DFT results

PBEsol on HSE06 geometries predicts that an O vacancy with added 2 F (charge 0; 2.4 Å into the amorphous Al2O3 from the interface; nearest its centre are F at 1.8 Å, O at 1.8 Å and Al at 1.8 Å) in a stack of Al2O3 on InGaZnO4 (both amorphous) (remark: atoms' shifts narrowly missed their lab check; one small model of the interface) has an initial-state Al 2p BE shift due to the defect for the atom with the lower of 2 distinct values 3.1 Å from its center of -0.20 eV, a defect-induced initial-state Al 2p binding-energy shift for one atom 3.1 Å from the defect center (higher-valued of 2 site types at that distance) of -0.14 eV, an initial-state O 1s binding energy shift due to the defect, for a single atom 3.4 Å from the defect centre of 0.15 eV, an initial-state O 1s binding energy shift due to the defect, for a single atom 3.6 Å from the defect centre of 0.19 eV, an initial-state O 1s BE shift due to the defect for the atom with the lower of 2 distinct values 4.1 Å from its center of -0.35 eV and a defect-induced initial-state O 1s binding-energy shift for one atom 4.1 Å from the defect center (higher-valued of 2 site types at that distance) of 0.69 eV.